Relaxed structures from a DFT study of an adlayer of NiCp on Al-terminated Ni2Al3(10-11)

They can include metastable forms and reference structures, such as a clean host or a free molecule. Learned potentials proposed many of the starting structures, and made any amorphous part.

A slab (Al60C5H5Ni31), relaxed in rev-vdW-DF2 with the first 50 atoms held:
101
Lattice="11.7163 0 0 -5.5533 10.3166 0 0 0 27.5" pbc="T T F"
Al 5.361 1.13 6
Al 1.908 3.193 6
Al -1.546 5.256 6
Al 6.716 7.32 6
Al 3.262 9.383 6
Al 2.685 0.572 6.108
Al 8.154 1.882 6.054
Al -0.769 2.635 6.108
Al 4.7 3.946 6.054
Al 7.493 4.698 6.108
Al 1.246 6.009 6.054
Al 4.039 6.762 6.108
Al -2.208 8.072 6.054
Al 0.585 8.825 6.108
Al 6.055 10.136 6.054
Ni 9.837 0.777 7.418
Ni 6.383 2.841 7.418
Ni 2.929 4.904 7.418
Ni -0.524 6.967 7.418
Ni -3.978 9.031 7.418
Ni 7.162 0.221 7.528
Ni 3.708 2.284 7.528
Ni 0.254 4.348 7.528
Ni -3.2 6.411 7.528
Ni 5.063 8.474 7.528
Al 2.598 0.427 8.839
Al -0.856 2.49 8.839
Al 7.407 4.553 8.839
Al 3.953 6.617 8.839
Al 0.499 8.68 8.839
Al 5.391 1.179 8.892
Al 8.184 1.932 8.946
Al 1.937 3.243 8.892
Al 4.73 3.995 8.946
Al -1.517 5.306 8.892
Al 1.276 6.059 8.946
Al 6.746 7.369 8.892
Al -2.178 8.122 8.946
Al 3.292 9.433 8.892
Al 6.085 10.185 8.946
Ni 7.074 0.074 10.257
Ni 3.62 2.138 10.257
Ni 0.166 4.201 10.257
Ni -3.287 6.264 10.257
Ni 4.975 8.328 10.257
Ni 0.945 1.582 10.366
Ni 9.207 3.645 10.366
Ni 5.753 5.708 10.366
Ni 2.299 7.771 10.366
Ni -1.155 9.835 10.366
Al 4.657 3.859 11.637
Al 1.195 5.919 11.639
Al -2.263 7.985 11.639
Al 5.999 10.056 11.636
Al 2.605 0.445 11.706
Al 8.1 1.791 11.661
Al -0.838 2.515 11.714
Al 7.42 4.58 11.714
Al 3.965 6.631 11.705
Al 0.517 8.71 11.722
Al 5.412 1.216 11.784
Al 1.965 3.28 11.765
Al -1.494 5.344 11.768
Al 6.765 7.412 11.765
Al 3.314 9.468 11.786
Ni 9.887 0.868 13.243
Ni 0.85 1.394 13.192
Ni 6.439 2.926 13.244
Ni 9.1 3.465 13.211
Ni 5.633 5.536 13.192
Ni 2.185 7.582 13.176
Ni -1.266 9.645 13.178
Ni 2.991 4.97 13.266
Ni -0.483 7.036 13.275
Ni -3.949 9.116 13.265
Al 4.561 3.654 14.418
Al 1.098 5.734 14.418
Al -2.38 7.811 14.417
Al 5.864 9.874 14.417
Al 2.746 0.624 14.466
Al 5.402 1.082 14.504
Al 8.037 1.684 14.484
Al -0.728 2.675 14.477
Al 1.902 3.165 14.47
Al 7.509 4.754 14.476
Al -1.561 5.231 14.478
Al 4.057 6.842 14.465
Al 6.695 7.301 14.468
Al 0.583 8.818 14.489
Al 3.202 9.395 14.507
Ni 7.085 0.085 15.992
C 8.297 0.265 17.73
H 9.379 0.37 17.73
C 6.037 0.766 17.714
H 5.1 1.318 17.727
C 7.349 1.336 17.688
H 7.584 2.399 17.684
H 2.456 8.357 17.823
H -0.191 8.942 17.827
C 2.02 9.353 17.78
C 0.623 9.661 17.768

A slab (Al60C5H5Ni31), relaxed in rev-vdW-DF2 with the first 50 atoms held:
101
Lattice="11.7163 0 0 -5.5533 10.3166 0 0 0 27.5" pbc="T T F"
Al 5.361 1.13 6
Al 1.908 3.193 6
Al -1.546 5.256 6
Al 6.716 7.32 6
Al 3.262 9.383 6
Al 2.685 0.572 6.108
Al 8.154 1.882 6.054
Al -0.769 2.635 6.108
Al 4.7 3.946 6.054
Al 7.493 4.698 6.108
Al 1.246 6.009 6.054
Al 4.039 6.762 6.108
Al -2.208 8.072 6.054
Al 0.585 8.825 6.108
Al 6.055 10.136 6.054
Ni 9.837 0.777 7.418
Ni 6.383 2.841 7.418
Ni 2.929 4.904 7.418
Ni -0.524 6.967 7.418
Ni -3.978 9.031 7.418
Ni 7.162 0.221 7.528
Ni 3.708 2.284 7.528
Ni 0.254 4.348 7.528
Ni -3.2 6.411 7.528
Ni 5.063 8.474 7.528
Al 2.598 0.427 8.839
Al -0.856 2.49 8.839
Al 7.407 4.553 8.839
Al 3.953 6.617 8.839
Al 0.499 8.68 8.839
Al 5.391 1.179 8.892
Al 8.184 1.932 8.946
Al 1.937 3.243 8.892
Al 4.73 3.995 8.946
Al -1.517 5.306 8.892
Al 1.276 6.059 8.946
Al 6.746 7.369 8.892
Al -2.178 8.122 8.946
Al 3.292 9.433 8.892
Al 6.085 10.185 8.946
Ni 7.074 0.074 10.257
Ni 3.62 2.138 10.257
Ni 0.166 4.201 10.257
Ni -3.287 6.264 10.257
Ni 4.975 8.328 10.257
Ni 0.945 1.582 10.366
Ni 9.207 3.645 10.366
Ni 5.753 5.708 10.366
Ni 2.299 7.771 10.366
Ni -1.155 9.835 10.366
Al 8.103 1.792 11.639
Al 4.645 3.858 11.639
Al 1.19 5.929 11.637
Al 6.011 10.049 11.636
Al 2.611 0.454 11.714
Al -0.843 2.505 11.706
Al 7.425 4.583 11.723
Al 3.959 6.634 11.705
Al -2.262 7.981 11.661
Al 0.516 8.704 11.714
Al 5.414 1.217 11.768
Al 1.956 3.285 11.765
Al -1.495 5.342 11.784
Al 6.766 7.405 11.786
Al 3.32 9.47 11.765
Ni 0.824 1.409 13.192
Ni 9.092 3.456 13.177
Ni 5.64 5.518 13.175
Ni -0.476 7.057 13.245
Ni 2.205 7.584 13.192
Ni -3.923 9.117 13.243
Ni -1.262 9.655 13.211
Ni 9.899 0.844 13.265
Ni 6.424 2.909 13.275
Ni 2.959 4.99 13.266
Al 8.006 1.607 14.417
Al 4.528 3.684 14.417
Al 1.056 5.748 14.418
Al 5.915 9.843 14.416
Al 2.7 0.626 14.478
Al 5.346 1.104 14.478
Al -0.752 2.714 14.466
Al 1.885 3.175 14.469
Al 7.488 4.692 14.489
Al -1.608 5.269 14.504
Al 4.102 6.815 14.465
Al 6.755 7.272 14.507
Al -2.326 7.875 14.485
Al 0.627 8.865 14.477
Al 3.256 9.356 14.468
Ni -3.284 6.277 15.992
H -1.158 5.3 17.722
C -2.132 5.783 17.712
C -2.371 7.194 17.676
C -3.787 7.403 17.724
H -1.61 7.971 17.67
H -4.29 8.367 17.722
H 8.161 4.05 17.84
C 8.318 5.124 17.778
H 6.224 5.948 17.836
C 7.296 6.126 17.788

A slab (Al60C10H10Ni32), relaxed in rev-vdW-DF2 with the first 50 atoms held:
112
Lattice="11.7163 0 0 -5.5533 10.3166 0 0 0 27.5" pbc="T T F"
Al 5.361 1.13 6
Al 1.908 3.193 6
Al -1.546 5.256 6
Al 6.716 7.32 6
Al 3.262 9.383 6
Al 2.685 0.572 6.108
Al 8.154 1.882 6.054
Al -0.769 2.635 6.108
Al 4.7 3.946 6.054
Al 7.493 4.698 6.108
Al 1.246 6.009 6.054
Al 4.039 6.762 6.108
Al -2.208 8.072 6.054
Al 0.585 8.825 6.108
Al 6.055 10.136 6.054
Ni 9.837 0.777 7.418
Ni 6.383 2.841 7.418
Ni 2.929 4.904 7.418
Ni -0.524 6.967 7.418
Ni -3.978 9.031 7.418
Ni 7.162 0.221 7.528
Ni 3.708 2.284 7.528
Ni 0.254 4.348 7.528
Ni -3.2 6.411 7.528
Ni 5.063 8.474 7.528
Al 2.598 0.427 8.839
Al -0.856 2.49 8.839
Al 7.407 4.553 8.839
Al 3.953 6.617 8.839
Al 0.499 8.68 8.839
Al 5.391 1.179 8.892
Al 8.184 1.932 8.946
Al 1.937 3.243 8.892
Al 4.73 3.995 8.946
Al -1.517 5.306 8.892
Al 1.276 6.059 8.946
Al 6.746 7.369 8.892
Al -2.178 8.122 8.946
Al 3.292 9.433 8.892
Al 6.085 10.185 8.946
Ni 7.074 0.074 10.257
Ni 3.62 2.138 10.257
Ni 0.166 4.201 10.257
Ni -3.287 6.264 10.257
Ni 4.975 8.328 10.257
Ni 0.945 1.582 10.366
Ni 9.207 3.645 10.366
Ni 5.753 5.708 10.366
Ni 2.299 7.771 10.366
Ni -1.155 9.835 10.366
Al 4.653 3.856 11.637
Al 1.19 5.924 11.636
Al 6.005 10.053 11.634
Al 2.606 0.449 11.704
Al 8.101 1.786 11.659
Al -0.84 2.507 11.705
Al 7.423 4.585 11.719
Al 3.961 6.63 11.698
Al -2.267 7.979 11.659
Al 0.52 8.711 11.72
Al 5.41 1.214 11.786
Al 1.962 3.284 11.759
Al -1.496 5.339 11.786
Al 6.762 7.41 11.78
Al 3.319 9.466 11.78
Ni 9.901 0.854 13.242
Ni 0.843 1.409 13.177
Ni 9.098 3.461 13.19
Ni 5.633 5.534 13.168
Ni -0.478 7.048 13.249
Ni 2.202 7.583 13.165
Ni -3.94 9.124 13.24
Ni -1.265 9.652 13.188
Ni 6.432 2.919 13.252
Ni 2.973 4.978 13.262
Al 4.556 3.677 14.419
Al 1.078 5.757 14.42
Al 5.898 9.873 14.421
Al 2.723 0.619 14.471
Al 5.4 1.081 14.511
Al 8.051 1.678 14.478
Al -0.746 2.688 14.471
Al 1.894 3.172 14.461
Al 7.473 4.697 14.485
Al -1.606 5.268 14.511
Al 4.077 6.828 14.463
Al 6.742 7.284 14.5
Al -2.338 7.883 14.477
Al 0.593 8.804 14.487
Al 3.217 9.388 14.5
Ni 7.087 0.078 15.992
Ni -3.287 6.283 15.993
C 6.38 1.098 17.725
C 7.81 1.156 17.678
H 5.701 1.948 17.728
H 8.416 2.06 17.675
C 7.713 5.306 17.749
C -2.141 6.676 17.743
C 7.262 6.664 17.737
H -1.107 7.015 17.748
C -3.304 7.51 17.732
H -3.314 8.598 17.735
H 3.802 9.839 17.721
C 2.754 10.132 17.719
H -1.922 4.443 17.78
H 7.077 4.425 17.797
C -2.572 5.315 17.756
H 6.225 6.993 17.753
H 1.684 8.162 17.839
C 1.635 9.248 17.788
H -0.576 9.668 17.843
C 0.444 10.041 17.792

A slab (Al60C10H10Ni32), relaxed in rev-vdW-DF2 with the first 50 atoms held:
112
Lattice="11.7163 0 0 -5.5533 10.3166 0 0 0 27.5" pbc="T T F"
Al 5.361 1.13 6
Al 1.908 3.193 6
Al -1.546 5.256 6
Al 6.716 7.32 6
Al 3.262 9.383 6
Al 2.685 0.572 6.108
Al 8.154 1.882 6.054
Al -0.769 2.635 6.108
Al 4.7 3.946 6.054
Al 7.493 4.698 6.108
Al 1.246 6.009 6.054
Al 4.039 6.762 6.108
Al -2.208 8.072 6.054
Al 0.585 8.825 6.108
Al 6.055 10.136 6.054
Ni 9.837 0.777 7.418
Ni 6.383 2.841 7.418
Ni 2.929 4.904 7.418
Ni -0.524 6.967 7.418
Ni -3.978 9.031 7.418
Ni 7.162 0.221 7.528
Ni 3.708 2.284 7.528
Ni 0.254 4.348 7.528
Ni -3.2 6.411 7.528
Ni 5.063 8.474 7.528
Al 2.598 0.427 8.839
Al -0.856 2.49 8.839
Al 7.407 4.553 8.839
Al 3.953 6.617 8.839
Al 0.499 8.68 8.839
Al 5.391 1.179 8.892
Al 8.184 1.932 8.946
Al 1.937 3.243 8.892
Al 4.73 3.995 8.946
Al -1.517 5.306 8.892
Al 1.276 6.059 8.946
Al 6.746 7.369 8.892
Al -2.178 8.122 8.946
Al 3.292 9.433 8.892
Al 6.085 10.185 8.946
Ni 7.074 0.074 10.257
Ni 3.62 2.138 10.257
Ni 0.166 4.201 10.257
Ni -3.287 6.264 10.257
Ni 4.975 8.328 10.257
Ni 0.945 1.582 10.366
Ni 9.207 3.645 10.366
Ni 5.753 5.708 10.366
Ni 2.299 7.771 10.366
Ni -1.155 9.835 10.366
Al 8.097 1.798 11.637
Al 1.197 5.926 11.633
Al 6.007 10.046 11.637
Al 2.615 0.46 11.72
Al -0.848 2.504 11.699
Al 4.641 3.853 11.659
Al 7.428 4.584 11.721
Al 3.961 6.639 11.705
Al -2.261 7.976 11.658
Al 0.515 8.698 11.704
Al 5.412 1.213 11.787
Al 1.954 3.283 11.779
Al -1.49 5.339 11.781
Al 6.765 7.404 11.785
Al 3.316 9.474 11.759
Ni 0.825 1.407 13.166
Ni 9.111 3.457 13.168
Ni 2.967 4.996 13.242
Ni 5.644 5.526 13.191
Ni -0.46 7.045 13.239
Ni 2.196 7.6 13.176
Ni -3.93 9.11 13.249
Ni -1.263 9.651 13.187
Ni 9.881 0.851 13.262
Ni 6.43 2.922 13.252
Al 7.986 1.629 14.42
Al 1.089 5.747 14.421
Al 5.913 9.869 14.421
Al 2.664 0.57 14.486
Al 5.301 1.141 14.513
Al -0.73 2.7 14.463
Al 1.932 3.156 14.498
Al 4.569 3.757 14.476
Al 7.503 4.68 14.488
Al -1.59 5.263 14.502
Al 4.075 6.808 14.471
Al 6.754 7.273 14.509
Al -2.312 7.868 14.474
Al 0.608 8.881 14.471
Al 3.25 9.361 14.461
Ni 3.619 2.153 15.993
Ni -3.268 6.278 15.992
H 5.938 2.089 17.727
C 4.853 2.164 17.729
C 2.7 3.014 17.713
C 4.085 3.371 17.672
H 1.86 3.705 17.714
H 4.479 4.386 17.661
C -2.103 6.679 17.728
C 7.298 6.719 17.736
H -1.063 6.997 17.719
C -3.247 7.538 17.706
H -3.233 8.626 17.693
H 1.694 1.012 17.848
C 3.944 1.066 17.8
C 2.614 1.59 17.789
H -1.941 4.44 17.804
H 7.069 4.484 17.84
C -2.566 5.329 17.77
C 7.72 5.353 17.771
H 6.271 7.076 17.755
H 4.223 0.016 17.856

A slab (Al60C10H10Ni32), relaxed in rev-vdW-DF2 with the first 50 atoms held:
112
Lattice="11.7163 0 0 -5.5533 10.3166 0 0 0 27.5" pbc="T T F"
Al 5.361 1.13 6
Al 1.908 3.193 6
Al -1.546 5.256 6
Al 6.716 7.32 6
Al 3.262 9.383 6
Al 2.685 0.572 6.108
Al 8.154 1.882 6.054
Al -0.769 2.635 6.108
Al 4.7 3.946 6.054
Al 7.493 4.698 6.108
Al 1.246 6.009 6.054
Al 4.039 6.762 6.108
Al -2.208 8.072 6.054
Al 0.585 8.825 6.108
Al 6.055 10.136 6.054
Ni 9.837 0.777 7.418
Ni 6.383 2.841 7.418
Ni 2.929 4.904 7.418
Ni -0.524 6.967 7.418
Ni -3.978 9.031 7.418
Ni 7.162 0.221 7.528
Ni 3.708 2.284 7.528
Ni 0.254 4.348 7.528
Ni -3.2 6.411 7.528
Ni 5.063 8.474 7.528
Al 2.598 0.427 8.839
Al -0.856 2.49 8.839
Al 7.407 4.553 8.839
Al 3.953 6.617 8.839
Al 0.499 8.68 8.839
Al 5.391 1.179 8.892
Al 8.184 1.932 8.946
Al 1.937 3.243 8.892
Al 4.73 3.995 8.946
Al -1.517 5.306 8.892
Al 1.276 6.059 8.946
Al 6.746 7.369 8.892
Al -2.178 8.122 8.946
Al 3.292 9.433 8.892
Al 6.085 10.185 8.946
Ni 7.074 0.074 10.257
Ni 3.62 2.138 10.257
Ni 0.166 4.201 10.257
Ni -3.287 6.264 10.257
Ni 4.975 8.328 10.257
Ni 0.945 1.582 10.366
Ni 9.207 3.645 10.366
Ni 5.753 5.708 10.366
Ni 2.299 7.771 10.366
Ni -1.155 9.835 10.366
Al 8.105 1.799 11.633
Al 1.198 5.919 11.637
Al -2.264 7.988 11.637
Al 2.619 0.457 11.72
Al -0.848 2.512 11.705
Al 4.647 3.849 11.658
Al 7.423 4.571 11.704
Al 3.969 6.649 11.72
Al 0.507 8.694 11.698
Al 5.996 10.043 11.659
Al 5.418 1.212 11.781
Al 1.957 3.277 11.784
Al -1.492 5.347 11.759
Al 6.766 7.402 11.786
Al 3.308 9.473 11.779
Ni 9.875 0.87 13.242
Ni 0.835 1.399 13.192
Ni 6.448 2.919 13.239
Ni 9.104 3.473 13.177
Ni 5.644 5.524 13.188
Ni 2.179 7.597 13.167
Ni -1.251 9.646 13.166
Ni 2.978 4.982 13.251
Ni -0.48 7.04 13.262
Ni -3.932 9.111 13.252
Al 7.997 1.62 14.421
Al 1.103 5.74 14.42
Al -2.376 7.819 14.419
Al 2.695 0.551 14.488
Al 5.318 1.135 14.502
Al -0.733 2.681 14.471
Al 1.947 3.145 14.509
Al 4.597 3.741 14.476
Al 7.515 4.753 14.472
Al -1.559 5.235 14.461
Al 4.018 6.76 14.486
Al 6.655 7.33 14.513
Al 0.624 8.89 14.463
Al 3.287 9.346 14.498
Al 5.923 9.946 14.476
Ni 3.64 2.146 15.992
Ni 4.973 8.342 15.993
H 11.31 0.276 17.673
C 4.828 2.444 17.735
C 2.526 2.696 17.727
H 5.893 2.665 17.729
H 1.535 3.144 17.743
C 3.768 3.405 17.703
H 3.882 4.487 17.694
H -4.428 8.342 17.734
C 6.2 8.383 17.734
C 4.022 9.166 17.715
C 5.395 9.566 17.682
H 3.161 9.831 17.718
H 4.784 0.2 17.812
H 2.092 0.492 17.833
C 4.243 1.143 17.777
C 2.82 1.297 17.77
H 5.639 6.216 17.847
H 3.078 7.133 17.839
C 5.326 7.256 17.796
C 3.98 7.739 17.784

A slab (Al60C10H10Ni32), relaxed in rev-vdW-DF2 with the first 50 atoms held:
112
Lattice="11.7163 0 0 -5.5533 10.3166 0 0 0 27.5" pbc="T T F"
Al 5.361 1.13 6
Al 1.908 3.193 6
Al -1.546 5.256 6
Al 6.716 7.32 6
Al 3.262 9.383 6
Al 2.685 0.572 6.108
Al 8.154 1.882 6.054
Al -0.769 2.635 6.108
Al 4.7 3.946 6.054
Al 7.493 4.698 6.108
Al 1.246 6.009 6.054
Al 4.039 6.762 6.108
Al -2.208 8.072 6.054
Al 0.585 8.825 6.108
Al 6.055 10.136 6.054
Ni 9.837 0.777 7.418
Ni 6.383 2.841 7.418
Ni 2.929 4.904 7.418
Ni -0.524 6.967 7.418
Ni -3.978 9.031 7.418
Ni 7.162 0.221 7.528
Ni 3.708 2.284 7.528
Ni 0.254 4.348 7.528
Ni -3.2 6.411 7.528
Ni 5.063 8.474 7.528
Al 2.598 0.427 8.839
Al -0.856 2.49 8.839
Al 7.407 4.553 8.839
Al 3.953 6.617 8.839
Al 0.499 8.68 8.839
Al 5.391 1.179 8.892
Al 8.184 1.932 8.946
Al 1.937 3.243 8.892
Al 4.73 3.995 8.946
Al -1.517 5.306 8.892
Al 1.276 6.059 8.946
Al 6.746 7.369 8.892
Al -2.178 8.122 8.946
Al 3.292 9.433 8.892
Al 6.085 10.185 8.946
Ni 7.074 0.074 10.257
Ni 3.62 2.138 10.257
Ni 0.166 4.201 10.257
Ni -3.287 6.264 10.257
Ni 4.975 8.328 10.257
Ni 0.945 1.582 10.366
Ni 9.207 3.645 10.366
Ni 5.753 5.708 10.366
Ni 2.299 7.771 10.366
Ni -1.155 9.835 10.366
Al 8.098 1.798 11.636
Al 1.197 5.926 11.633
Al 6.008 10.046 11.637
Al 2.615 0.46 11.721
Al -0.847 2.504 11.698
Al 4.641 3.853 11.657
Al 7.428 4.585 11.721
Al 3.961 6.639 11.705
Al -2.261 7.976 11.658
Al 0.515 8.698 11.705
Al 5.412 1.212 11.787
Al 1.954 3.283 11.779
Al -1.49 5.339 11.782
Al 6.765 7.404 11.785
Al 3.317 9.474 11.759
Ni 0.825 1.408 13.168
Ni 6.431 2.921 13.249
Ni 9.111 3.456 13.165
Ni 2.967 4.997 13.241
Ni 5.643 5.526 13.189
Ni -0.46 7.044 13.241
Ni 2.197 7.6 13.177
Ni -1.263 9.651 13.189
Ni 9.881 0.851 13.262
Ni -3.929 9.11 13.252
Al 7.986 1.63 14.42
Al 1.09 5.747 14.421
Al 5.912 9.868 14.42
Al 2.665 0.571 14.488
Al 5.302 1.14 14.513
Al -0.731 2.701 14.463
Al 1.933 3.157 14.498
Al 4.57 3.756 14.472
Al 7.502 4.677 14.49
Al -1.591 5.261 14.503
Al 4.076 6.808 14.471
Al 6.754 7.271 14.509
Al -2.311 7.868 14.475
Al 0.608 8.879 14.472
Al 3.25 9.361 14.461
Ni 3.625 2.158 15.993
Ni -3.27 6.271 15.992
H -2.478 8.54 17.639
C 4.84 2.397 17.725
H 5.919 2.535 17.712
C 2.563 2.814 17.723
H 1.607 3.331 17.735
C 3.853 3.432 17.681
H 4.042 4.503 17.658
C -2.031 6.337 17.723
H -0.944 6.309 17.715
C 7.502 7.111 17.709
C -2.842 7.515 17.661
H 6.638 7.772 17.713
H 4.642 0.168 17.843
C 4.163 1.142 17.793
C 2.755 1.399 17.789
C 8.816 5.208 17.805
C 7.468 5.685 17.796
H 1.966 0.653 17.861
H 9.128 4.167 17.864
H 6.572 5.074 17.868

A slab (Al60C15H15Ni33), relaxed in rev-vdW-DF2 with the first 50 atoms held:
123
Lattice="11.7163 0 0 -5.5533 10.3166 0 0 0 27.5" pbc="T T F"
Al 5.361 1.13 6
Al 1.908 3.193 6
Al -1.546 5.256 6
Al 6.716 7.32 6
Al 3.262 9.383 6
Al 2.685 0.572 6.108
Al 8.154 1.882 6.054
Al -0.769 2.635 6.108
Al 4.7 3.946 6.054
Al 7.493 4.698 6.108
Al 1.246 6.009 6.054
Al 4.039 6.762 6.108
Al -2.208 8.072 6.054
Al 0.585 8.825 6.108
Al 6.055 10.136 6.054
Ni 9.837 0.777 7.418
Ni 6.383 2.841 7.418
Ni 2.929 4.904 7.418
Ni -0.524 6.967 7.418
Ni -3.978 9.031 7.418
Ni 7.162 0.221 7.528
Ni 3.708 2.284 7.528
Ni 0.254 4.348 7.528
Ni -3.2 6.411 7.528
Ni 5.063 8.474 7.528
Al 2.598 0.427 8.839
Al -0.856 2.49 8.839
Al 7.407 4.553 8.839
Al 3.953 6.617 8.839
Al 0.499 8.68 8.839
Al 5.391 1.179 8.892
Al 8.184 1.932 8.946
Al 1.937 3.243 8.892
Al 4.73 3.995 8.946
Al -1.517 5.306 8.892
Al 1.276 6.059 8.946
Al 6.746 7.369 8.892
Al -2.178 8.122 8.946
Al 3.292 9.433 8.892
Al 6.085 10.185 8.946
Ni 7.074 0.074 10.257
Ni 3.62 2.138 10.257
Ni 0.166 4.201 10.257
Ni -3.287 6.264 10.257
Ni 4.975 8.328 10.257
Ni 0.945 1.582 10.366
Ni 9.207 3.645 10.366
Ni 5.753 5.708 10.366
Ni 2.299 7.771 10.366
Ni -1.155 9.835 10.366
Al 8.097 1.798 11.632
Al 1.201 5.92 11.631
Al 2.617 0.456 11.723
Al -0.845 2.503 11.692
Al 4.646 3.852 11.659
Al 7.424 4.582 11.714
Al -1.489 5.353 11.747
Al 3.972 6.647 11.715
Al -2.282 7.984 11.656
Al 0.504 8.695 11.694
Al 6.015 10.028 11.651
Al 5.412 1.21 11.79
Al 1.956 3.278 11.786
Al 3.32 9.479 11.75
Al 6.754 7.38 11.873
Ni 9.108 3.472 13.14
Ni 2.197 7.606 13.141
Ni 9.884 0.859 13.223
Ni 0.827 1.398 13.173
Ni 6.442 2.917 13.25
Ni 2.975 4.995 13.247
Ni 5.644 5.523 13.196
Ni -0.476 7.046 13.228
Ni -1.261 9.643 13.179
Ni -3.924 9.11 13.255
Al 8.019 1.647 14.417
Al -1.553 5.24 14.431
Al 1.113 5.785 14.412
Al 3.255 9.367 14.44
Al 2.674 0.557 14.492
Al 5.321 1.125 14.516
Al -0.747 2.669 14.454
Al 1.919 3.161 14.508
Al 4.58 3.744 14.471
Al 7.501 4.714 14.481
Al 4.056 6.781 14.485
Al -2.347 7.85 14.484
Al 0.604 8.859 14.457
Al 5.931 9.905 14.461
Al 6.716 7.304 14.712
Ni 3.616 2.153 15.991
Ni -3.131 6.168 16.035
Ni 4.854 8.435 16.022
H -0.569 5.166 17.081
H 2.409 9.558 17.219
H 10.238 0.701 17.346
H 8.955 3.622 17.411
C -1.561 5.52 17.356
C 3.403 9.173 17.433
C 4.603 9.945 17.521
C 4.354 3.261 17.647
H 4.974 4.155 17.609
C 9.002 4.7 17.556
H -1.25 7.725 17.649
H 5.869 1.598 17.742
C 4.828 1.912 17.729
C 2.924 3.231 17.696
H 2.265 4.096 17.674
C -1.923 6.869 17.664
C 3.732 7.817 17.749
C 3.691 1.053 17.821
C 2.516 1.867 17.801
H 3.03 6.987 17.8
H 1.488 1.515 17.859
C 5.666 9.071 17.894
H -1.836 10.285 17.902
C 7.936 5.538 17.996
C 5.126 7.757 18.039
H -5.018 9.374 18.049
C -3.291 6.876 18.066
H 6.939 5.194 18.257
H 5.669 6.867 18.333
H -3.844 7.744 18.402

A slab (Al60C15H15Ni33), relaxed in rev-vdW-DF2 with the first 50 atoms held:
123
Lattice="11.7163 0 0 -5.5533 10.3166 0 0 0 27.5" pbc="T T F"
Al 5.361 1.13 6
Al 1.908 3.193 6
Al -1.546 5.256 6
Al 6.716 7.32 6
Al 3.262 9.383 6
Al 2.685 0.572 6.108
Al 8.154 1.882 6.054
Al -0.769 2.635 6.108
Al 4.7 3.946 6.054
Al 7.493 4.698 6.108
Al 1.246 6.009 6.054
Al 4.039 6.762 6.108
Al -2.208 8.072 6.054
Al 0.585 8.825 6.108
Al 6.055 10.136 6.054
Ni 9.837 0.777 7.418
Ni 6.383 2.841 7.418
Ni 2.929 4.904 7.418
Ni -0.524 6.967 7.418
Ni -3.978 9.031 7.418
Ni 7.162 0.221 7.528
Ni 3.708 2.284 7.528
Ni 0.254 4.348 7.528
Ni -3.2 6.411 7.528
Ni 5.063 8.474 7.528
Al 2.598 0.427 8.839
Al -0.856 2.49 8.839
Al 7.407 4.553 8.839
Al 3.953 6.617 8.839
Al 0.499 8.68 8.839
Al 5.391 1.179 8.892
Al 8.184 1.932 8.946
Al 1.937 3.243 8.892
Al 4.73 3.995 8.946
Al -1.517 5.306 8.892
Al 1.276 6.059 8.946
Al 6.746 7.369 8.892
Al -2.178 8.122 8.946
Al 3.292 9.433 8.892
Al 6.085 10.185 8.946
Ni 7.074 0.074 10.257
Ni 3.62 2.138 10.257
Ni 0.166 4.201 10.257
Ni -3.287 6.264 10.257
Ni 4.975 8.328 10.257
Ni 0.945 1.582 10.366
Ni 9.207 3.645 10.366
Ni 5.753 5.708 10.366
Ni 2.299 7.771 10.366
Ni -1.155 9.835 10.366
Al 8.098 1.8 11.633
Al 1.199 5.919 11.63
Al 2.616 0.46 11.727
Al -0.845 2.502 11.694
Al 4.645 3.853 11.656
Al 7.426 4.585 11.714
Al -1.49 5.353 11.75
Al 3.97 6.645 11.71
Al -2.283 7.988 11.652
Al 0.504 8.696 11.692
Al 3.32 9.479 11.748
Al 6.013 10.029 11.658
Al 5.414 1.212 11.786
Al 1.953 3.276 11.79
Al 6.753 7.383 11.873
Ni 9.111 3.475 13.142
Ni 2.194 7.603 13.138
Ni 9.885 0.857 13.23
Ni 0.827 1.397 13.181
Ni 6.444 2.923 13.246
Ni 2.969 4.993 13.244
Ni 5.646 5.524 13.191
Ni -0.475 7.048 13.223
Ni -1.261 9.647 13.177
Ni -3.933 9.119 13.258
Al 8.021 1.658 14.416
Al -1.557 5.243 14.439
Al 1.104 5.779 14.413
Al 3.252 9.37 14.433
Al 2.678 0.561 14.502
Al 5.328 1.127 14.51
Al -0.748 2.667 14.458
Al 1.923 3.158 14.517
Al 4.582 3.749 14.461
Al 7.504 4.722 14.486
Al 4.051 6.774 14.47
Al -2.351 7.855 14.461
Al 0.606 8.861 14.453
Al 5.925 9.906 14.49
Al 6.704 7.31 14.711
Ni 3.64 2.167 15.993
Ni -3.133 6.209 16.024
Ni 4.813 8.404 16.032
H 2.662 10.097 17.108
H -0.943 4.631 17.206
H -0.786 7.332 17.32
C -1.764 5.311 17.424
H 2.414 7.42 17.368
C 3.461 9.407 17.369
H 5.315 4.005 17.516
C -1.678 6.735 17.505
C 3.325 7.994 17.531
C 4.582 3.203 17.597
H 10.771 0.451 17.706
H 5.871 1.36 17.688
C 4.879 1.806 17.694
C 3.162 3.359 17.696
H 2.619 4.301 17.666
C 4.809 9.758 17.695
C 3.645 1.103 17.846
C 2.585 2.063 17.848
H 8.236 3.914 17.818
C 8.614 4.933 17.759
H 1.524 1.846 17.95
C -2.957 7.234 17.892
H 3.539 0.027 17.96
C 4.581 7.476 17.964
H -3.202 8.281 18.045
C 7.881 6.119 18.053
C 5.495 8.566 18.068
H 4.781 6.432 18.19
H 6.844 6.159 18.366
H 6.523 8.513 18.408
